Simulation summary

With DFT (r2SCAN), we obtain for Mg at the Σ3 (110) twist grain boundary in bcc Mo (one solute atom per 0.84 nm²) (remark: not checked against measurements) a surface segregation energy from a substitutional site in bulk Mo, solute at its most stable site on either fracture surface (negative if bound) of -1.27 eV.